{"formula": "TaNb₈", "sg": "I4/mmm", "xc": "r2SCAN", "tantalum 5d density of states at the Fermi energy per eV per tantalum atom": 1.18, "niobium 4d density of states at the Fermi energy per eV per niobium atom": 1.19}